Simulation summary

Calculations on oxygen vacancy with incorporated nitrogen near the interface between amorphous Al2O3 and the amorphous InGaZn4O7 beneath it (1.0 Å into the amorphous InGaZn4O7 from interface 1) with HISS (remark: one site in one model; a nearby site is lower; a lower state of another sort isn't counted; includes a wider rearrangement of the stack; an unsure charge correction; the same calculation in HSE06 missed its lab check) yield a (+5/+2) charge transition level above the VBM of amorphous InGaZn4O7 of 1.35 eV.